Calculated properties

Calculations on cubic Ca₂PdAu (space group No. 225) (-0.5% (110) biaxial strain) with SOGGA yield a volume of 22 Å³/atom.
With r2SCAN meta-GGA, we obtain for monoclinic Rb₂Li₂SiO₄ (space group No. 12) a calculated smallest direct gap of 4.689 eV.
With HSE06 hybrid DFT, we obtain for wurtzite SiGe (space group P63mc) a calculated band gap of 1.0 eV. Measurements on Si0.5Ge0.5 (alloy, amorphous) find an optical gap of 1.43 eV (film, hydrogenated a-Si,Ge:H, about 50 at.% Ge, magnetron sputtered, Tauc plot).
Calculations on RhPd2In3 (space group P4/mmm) with r2SCAN+SOC yield a formation energy of -0.5 eV/atom.
Calculations on Mo2Co3Pt (space group P-6m2) with HSE12 yield a calculated band gap of 0.0 eV.
Calculations on tetragonal LaFe₂Ge₂ (space group No. 139) (under uniaxial strain of +1.6% in the [100] direction) with MACE-MPA-0 (machine-learned potential) (remark: without LO-TO splitting) yield a highest zone-center phonon frequency of 256 cm-1.
With DFT (PBEsol), we obtain for tetragonal Mg₂YSnN (space group No. 123) a lattice constant a of 4.391 Å, a lattice constant c of 4.714 Å, a density of 4.937 g/cm³ and a mean distance to the nearest neighbour of 2.410 Å.
Calculations on rhombohedral Mg₃Zn₄S₅Se₂ (space group No. 160) with r2SCAN meta-GGA yield a lowest optical phonon at the zone centre (negative if imaginary) of 30.68 cm⁻¹, a mean lattice thermal conductivity at 300 K of 11.34 W/(m K), a lattice thermal conductivity across the c axis at 300 K of 12.92 W/(m K), a lattice thermal conductivity along the c axis at 300 K of 8.168 W/(m K) and a mean lattice thermal conductivity at 300 K with a single isotope of each element of 11.88 W/(m K).
Calculations on orthorhombic Fe₂BiSbO₈ (space group No. 71) with DFT-LDA yield a net magnetic moment of 0.0 μB/atom.
Calculations on Ta3Ir5 (space group Amm2) (at 6 GPa) with r2SCAN meta-GGA yield a volume of 15 Å³/atom.
With MACE-MPA-0 (machine-learned potential), we obtain for orthorhombic Cd₂SnZn₂Te₅ (space group No. 44) a formation energy of -0.4 eV/atom.
With r2SCAN meta-GGA, we obtain for trigonal Sc₂InAlN₄ (space group No. 156) (at 4 GPa) (remark: doubtful: the cell's symmetry or starting geometry may have kept it from a lower structure) a lattice constant a of 3.434 Å, a lattice constant c of 10.46 Å, a density of 4.471 g/cm³, a mean distance to the nearest neighbour of 2.012 Å, a shortest distance from In to its first shell of neighbours of 2.104 Å and a longest distance from In to its first shell of neighbours of 2.186 Å.